Relaxed structures from a DFT study of the reaction InCl3(g) → InCl2* + Cl* (dissociative adsorption) at the two atoms of one dimer (bare Si and bare Si) on otherwise Cl-covered Si(001)-2×1

They can include metastable forms and reference structures, such as a clean host or a free molecule. Learned potentials proposed many of the starting structures, and made any amorphous part.

A slab (Cl17H32InSi112), relaxed in r2SCAN+rVV10 with the first 64 atoms held:
162
Lattice="15.3748 0 0 0 15.3748 0 0 0 25" pbc="T T F"
H 1.922 0.789 6
H 5.766 0.789 6
H 9.609 0.789 6
H 13.453 0.789 6
H 1.922 3.055 6
H 5.766 3.055 6
H 9.609 3.055 6
H 13.453 3.055 6
H 1.922 4.633 6
H 5.766 4.633 6
H 9.609 4.633 6
H 13.453 4.633 6
H 1.922 6.899 6
H 5.766 6.899 6
H 9.609 6.899 6
H 13.453 6.899 6
H 1.922 8.476 6
H 5.766 8.476 6
H 9.609 8.476 6
H 13.453 8.476 6
H 1.922 10.742 6
H 5.766 10.742 6
H 9.609 10.742 6
H 13.453 10.742 6
H 1.922 12.32 6
H 5.766 12.32 6
H 9.609 12.32 6
H 13.453 12.32 6
H 1.922 14.586 6
H 5.766 14.586 6
H 9.609 14.586 6
H 13.453 14.586 6
Si 1.922 1.922 6.968
Si 5.766 1.922 6.968
Si 9.609 1.922 6.968
Si 13.453 1.922 6.968
Si 1.922 5.766 6.968
Si 5.766 5.766 6.968
Si 9.609 5.766 6.968
Si 13.453 5.766 6.968
Si 1.922 9.609 6.968
Si 5.766 9.609 6.968
Si 9.609 9.609 6.968
Si 13.453 9.609 6.968
Si 1.922 13.453 6.968
Si 5.766 13.453 6.968
Si 9.609 13.453 6.968
Si 13.453 13.453 6.968
Si 0 1.922 8.327
Si 3.844 1.922 8.327
Si 7.687 1.922 8.327
Si 11.531 1.922 8.327
Si 0 5.766 8.327
Si 3.844 5.766 8.327
Si 7.687 5.766 8.327
Si 11.531 5.766 8.327
Si 0 9.609 8.327
Si 3.844 9.609 8.327
Si 7.687 9.609 8.327
Si 11.531 9.609 8.327
Si 0 13.453 8.327
Si 3.844 13.453 8.327
Si 7.687 13.453 8.327
Si 11.531 13.453 8.327
Si 3.874 -0.001 9.685
Si 7.657 0 9.685
Si 11.562 0 9.685
Si 15.345 0.001 9.684
Si 3.874 3.843 9.683
Si 7.657 3.844 9.685
Si 11.563 3.842 9.682
Si 15.342 3.845 9.687
Si 3.875 7.688 9.683
Si 7.656 7.687 9.683
Si 11.562 7.688 9.683
Si 15.345 7.687 9.684
Si 3.876 11.532 9.683
Si 7.657 11.531 9.685
Si 11.561 11.532 9.683
Si 15.342 11.53 9.686
Si 1.922 0.003 10.965
Si 1.922 3.845 10.963
Si 9.613 3.84 10.963
Si 1.924 7.689 10.962
Si 9.609 7.686 10.96
Si 1.924 11.536 10.961
Si 9.611 11.53 10.965
Si 9.61 15.373 10.966
Si 13.454 0.001 11.119
Si 5.764 3.843 11.118
Si 13.448 3.846 11.124
Si 5.766 7.689 11.118
Si 13.452 7.686 11.118
Si 5.766 11.532 11.12
Si 13.447 11.529 11.123
Si 5.766 15.373 11.12
Si 1.921 1.925 12.288
Si 9.611 1.92 12.289
Si 1.925 5.767 12.284
Si 9.618 5.764 12.28
Si 1.928 9.614 12.279
Si 9.611 9.605 12.284
Si 1.923 13.455 12.287
Si 9.609 13.451 12.289
Si 5.761 1.921 12.515
Si 13.453 1.922 12.519
Si 5.762 5.767 12.512
Si 13.446 5.77 12.523
Si 5.769 9.61 12.518
Si 13.446 9.603 12.52
Si 5.769 13.452 12.52
Si 13.456 13.454 12.515
Si 7.785 5.759 13.745
Si 0.093 1.926 13.77
Si 3.748 1.924 13.77
Si 7.776 1.915 13.763
Si 11.44 1.917 13.773
Si 0.094 5.767 13.758
Si 3.75 5.767 13.772
Si 11.429 5.778 13.783
Si 0.096 9.618 13.752
Si 3.753 9.611 13.768
Si 7.787 9.614 13.767
Si 11.428 9.587 13.777
Si 7.783 13.447 13.775
Si 0.094 13.455 13.77
Si 3.752 13.455 13.768
Si 11.442 13.455 13.764
Si 0.712 0.003 14.983
Si 3.132 0.001 14.983
Si 3.127 3.846 14.986
Si 8.389 3.841 14.967
Si 10.804 3.843 14.97
Si 0.706 3.851 14.985
Si 0.708 7.697 14.956
Si 3.125 7.691 14.983
Si 8.388 7.678 14.965
Si 10.809 7.681 15.045
Si 0.716 11.532 14.98
Si 3.135 11.533 14.981
Si 8.412 11.529 14.995
Si 10.835 11.525 14.966
Si 8.398 15.373 14.984
Si 10.817 15.371 14.986
Cl 0.008 0.004 16.916
Cl 3.836 0.003 16.916
Cl 7.694 0 16.917
Cl 3.83 3.846 16.919
Cl 7.693 3.851 16.905
Cl 11.464 3.912 16.921
Cl 15.354 3.874 16.908
Cl 7.572 7.632 16.859
Cl 3.793 7.694 16.928
Cl 15.328 7.72 16.872
Cl 0.021 11.526 16.918
Cl 3.842 11.533 16.913
Cl 7.727 11.512 16.931
Cl 11.61 11.475 16.879
Cl 11.52 15.369 16.92
In 11.339 7.735 17.579
Cl 12.844 6.529 18.888
Cl 10.082 9.041 19.049

A slab (Cl17H32InSi112), relaxed in r2SCAN+rVV10 with the first 64 atoms held:
162
Lattice="15.3748 0 0 0 15.3748 0 0 0 25" pbc="T T F"
H 1.922 0.789 6
H 5.766 0.789 6
H 9.609 0.789 6
H 13.453 0.789 6
H 1.922 3.055 6
H 5.766 3.055 6
H 9.609 3.055 6
H 13.453 3.055 6
H 1.922 4.633 6
H 5.766 4.633 6
H 9.609 4.633 6
H 13.453 4.633 6
H 1.922 6.899 6
H 5.766 6.899 6
H 9.609 6.899 6
H 13.453 6.899 6
H 1.922 8.476 6
H 5.766 8.476 6
H 9.609 8.476 6
H 13.453 8.476 6
H 1.922 10.742 6
H 5.766 10.742 6
H 9.609 10.742 6
H 13.453 10.742 6
H 1.922 12.32 6
H 5.766 12.32 6
H 9.609 12.32 6
H 13.453 12.32 6
H 1.922 14.586 6
H 5.766 14.586 6
H 9.609 14.586 6
H 13.453 14.586 6
Si 1.922 1.922 6.968
Si 5.766 1.922 6.968
Si 9.609 1.922 6.968
Si 13.453 1.922 6.968
Si 1.922 5.766 6.968
Si 5.766 5.766 6.968
Si 9.609 5.766 6.968
Si 13.453 5.766 6.968
Si 1.922 9.609 6.968
Si 5.766 9.609 6.968
Si 9.609 9.609 6.968
Si 13.453 9.609 6.968
Si 1.922 13.453 6.968
Si 5.766 13.453 6.968
Si 9.609 13.453 6.968
Si 13.453 13.453 6.968
Si 0 1.922 8.327
Si 3.844 1.922 8.327
Si 7.687 1.922 8.327
Si 11.531 1.922 8.327
Si 0 5.766 8.327
Si 3.844 5.766 8.327
Si 7.687 5.766 8.327
Si 11.531 5.766 8.327
Si 0 9.609 8.327
Si 3.844 9.609 8.327
Si 7.687 9.609 8.327
Si 11.531 9.609 8.327
Si 0 13.453 8.327
Si 3.844 13.453 8.327
Si 7.687 13.453 8.327
Si 11.531 13.453 8.327
Si 3.875 0 9.686
Si 7.649 0 9.676
Si 11.562 0 9.682
Si 15.349 0 9.679
Si 3.873 3.843 9.683
Si 7.657 3.846 9.685
Si 11.562 3.844 9.684
Si 15.341 3.846 9.687
Si 3.877 7.687 9.686
Si 7.661 7.687 9.686
Si 11.563 7.687 9.687
Si 15.344 7.687 9.685
Si 3.873 11.531 9.683
Si 7.656 11.529 9.684
Si 11.562 11.531 9.684
Si 15.341 11.529 9.687
Si 9.6 0 10.946
Si 1.922 0 10.966
Si 1.921 3.843 10.964
Si 9.611 3.847 10.964
Si 1.923 7.687 10.963
Si 9.612 7.687 10.972
Si 1.921 11.532 10.964
Si 9.61 11.527 10.963
Si 5.767 0 11.122
Si 13.461 0 11.108
Si 5.764 3.841 11.118
Si 13.449 3.85 11.125
Si 5.771 7.687 11.122
Si 13.455 7.687 11.124
Si 5.764 11.533 11.118
Si 13.449 11.525 11.125
Si 1.921 1.922 12.289
Si 9.599 1.916 12.268
Si 1.922 5.766 12.285
Si 9.621 5.766 12.296
Si 1.922 9.609 12.285
Si 9.62 9.609 12.296
Si 1.921 13.453 12.289
Si 9.599 13.459 12.268
Si 5.769 1.923 12.519
Si 13.462 1.918 12.505
Si 5.765 5.762 12.516
Si 13.446 5.773 12.531
Si 5.765 9.613 12.516
Si 13.446 9.601 12.531
Si 5.769 13.452 12.519
Si 13.462 13.457 12.505
Si 11.437 1.905 13.724
Si 11.436 13.47 13.724
Si 0.093 1.922 13.773
Si 3.753 1.92 13.766
Si 7.786 1.923 13.771
Si 7.783 5.74 13.765
Si 0.095 5.763 13.768
Si 3.749 5.767 13.769
Si 11.434 5.781 13.803
Si 0.095 9.612 13.768
Si 3.749 9.608 13.768
Si 7.783 9.634 13.766
Si 11.434 9.595 13.801
Si 0.093 13.452 13.773
Si 3.753 13.455 13.766
Si 7.787 13.451 13.77
Si 8.411 7.687 14.916
Si 0.713 0 14.985
Si 3.133 0 14.982
Si 8.406 0 14.978
Si 10.824 0 14.965
Si 0.72 3.844 14.987
Si 3.139 3.842 14.979
Si 8.432 3.833 14.997
Si 10.856 3.815 14.952
Si 0.704 7.687 14.978
Si 3.127 7.688 14.988
Si 0.721 11.531 14.987
Si 3.139 11.533 14.979
Si 8.432 11.542 14.998
Si 10.857 11.56 14.952
Si 10.812 7.689 15.073
Cl 11.694 3.73 16.821
Cl 11.704 11.644 16.818
Cl 0.013 -0.001 16.919
Cl 3.839 0 16.914
Cl 7.709 0 16.913
Cl 11.539 0 16.892
Cl 3.856 3.845 16.908
Cl 7.753 3.849 16.937
Cl 0.048 3.851 16.931
Cl 3.843 7.688 16.919
Cl 7.749 7.682 16.918
Cl 15.312 7.687 16.897
Cl 0.052 11.522 16.932
Cl 3.854 11.531 16.908
Cl 7.746 11.527 16.935
In 10.628 7.695 17.68
Cl 10.48 5.862 19.113
Cl 10.415 9.538 19.094
